Within PBEsol, a 6-atom Al cluster on θ-TaN(0001), with a full layer of NH in the places of the next N (lowest heaped or upright form) (remark: an idealized termination) is found to have a shortest Al-Al distance within the cluster of 2.51 Å, a shortest distance to a surface N atom of 1.92 Å, a net Bader charge on the cluster of 4.40 e, a net Hirshfeld spin moment on the cluster of 0.7 μB and an adhesion energy against the free cluster frozen in this shape (positive if bound) of 9.34 eV.

an extra Ru atom in amorphous Ni50Ta50 (relaxed from the largest voids, mean over sites) was studied in r²SCAN (remark: a learned potential made the glass), where its Bader charge of Ru (at rest) equals -1.03 e, its Bader volume of Ru (at rest) equals 17.6 Å³, its magnetic moment of Ru (at rest) equals 0.0 μB and its distance from Ru to its nearest atom (at rest) equals 2.45 Å.

the gas-phase dissociative ionization e⁻ + Se(NHMe)2 → Se(NHMe) + NHMe⁺ (rearranged) + 2 e⁻ was studied in ωB97M-V//ωB97X-D3(BJ) (remark: not checked against measurements), where its thermochemical threshold energy at 0 K equals 8.02 eV.

A Ga atom (bonded to 5 O at 1.84 to 2.10 Å) in amorphous mixed oxide of indium, gallium and zinc in the atomic proportions 2:3:1 (defect-free, quenched sample 2) was studied in LAK on r2SCAN geometries (remark: such values missed their lab check; a learned potential made the glass), where its quadrupole coupling C_Q of ⁷¹Ga equals -22.9 MHz.

The 28 In atoms in amorphous mixed oxide of indium, gallium and zinc in the atomic proportions 2:2:1 (defect-free, quenched sample 2) was studied in r²SCAN (remark: not checked against measurements; a learned potential made the glass), where its standard deviation over atoms of the initial-state In 1s shift equals 0.29 eV, its lowest initial-state In 1s binding-energy shift (relative to their mean) equals -0.57 eV and its highest initial-state In 1s binding-energy shift (relative to their mean) equals 0.72 eV.

gaseous NbCp(CO)3 was studied in ωB97M-V//ωB97X-D3(BJ), where its energy of the triplet relative to the singlet equals 7.8 kJ/mol.

detachment of acac from BH2 in BH2OC(CH3)(CHC(CH3)(O))* on Mo(111), with both fragments remaining adsorbed (acac: acetylacetonate) was studied in harmonic transition-state theory on RPBE//rev-vdW-DF2, where its log10 of the forward rate constant in s⁻¹ (200 °C) equals 10.2, its log10 of the forward rate constant in s⁻¹ (300 °C) equals 10.7, its log10 of the forward rate constant in s⁻¹ (400 °C) equals 11.0, its log10 of the backward rate constant in s⁻¹ (300 °C, per site at unit coverages) equals 3.2 and its log10 of the reaction probability per collision from the gas (300 °C) equals 0.0.

Within RPBE-D3//r2SCAN+rVV10, F atom adsorbed on bare NiO(100) (coverage 0.73 per nm²) (remark: not checked against measurements; the gap nearly closes, so it's sensitive to the cell and method; no Hubbard U) is found to have an adsorption energy (negative if bound) of -3.26 eV and an adsorption energy (against half a free F2 molecule) of -2.28 eV.

A recoiling N atom in AlN in P63mc (wurtzite structure, bonded to 4 Al, 192-atom cell at 0 K, kicked along [0.11 0.08 -0.19 -1], 10° from pointing at a bonded neighbour, on a line that passes 0.3 Å from the Al atom 1.9 Å ahead, one trajectory after a recoil of 51.4 eV) was studied in r2SCAN molecular dynamics, where its potential energy over the perfect crystal's (at 25.98 fs) equals 30.72 eV, its potential energy over the perfect crystal's (at 38.71 fs) equals 30.68 eV, its potential energy over the perfect crystal's (at 60.47 fs) equals 36.16 eV, its potential energy over the perfect crystal's (at 87.43 fs) equals 28.60 eV, its potential energy over the perfect crystal's (at 129.59 fs) equals 26.07 eV and its potential energy over the perfect crystal's (at 196.27 fs) equals 24.36 eV.

A free-standing 1.07 nm thick (001) film of Al3Ti in I4/mmm (D022 structure, 5 atomic layers, both faces Al-terminated) was studied in PBEsol on rescaled r2SCAN geometries (remark: this method missed its lab check on elements' work functions), where its work function equals 4.26 eV.

Within r²SCAN, platinum in Fm-3m (in shear on (111) along [1-10], other stresses relaxed) (remark: a lower, probably false magnetic state was set aside) is found to have a strain energy (at 7% shear strain) of 6.2 meV/atom.

Within r²SCAN, the point defect O_i in IGZO in P2/m (Ga and Zn ordered in rows, charge 0, C1 but nearly Cs symmetry, local vibrational mode: the only one, mainly a stretch of O-O) (remark: its lab check passed, but had no case like this) is found to have a harmonic wavenumber of 993 cm-1, a harmonic wavenumber (¹⁸O in place of ¹⁶O at the defect's O) of 967 cm-1 and a harmonic wavenumber (¹⁸O in place of ¹⁶O at an O 1.45 Å from the defect's O) of 963 cm-1.